Simulation summary

r²SCAN+rVV10 run on Ni2Te3Se (C2/m) finished: width of hyperbolic range = 0.00 eV, mean interband ε2 from 800 to 2500 nm = 43